DFT results

* Mg2Au3Ga2 (C2/m): DFT-r2SCAN plasma energy ħω_p 5.61 eV, r.m.s. Fermi speed 9.76 ×10⁵ m/s, figure of merit ρ0λ 16.1 ×10⁻¹⁶ Ω m², lowest free-carrier plasma energy 3.50 eV, largest principal plasma frequency 6.89 eV, product of bulk resistivity and mean free path (ρ0λ) along the optimal axis 11.2 ×10⁻¹⁶ Ω m²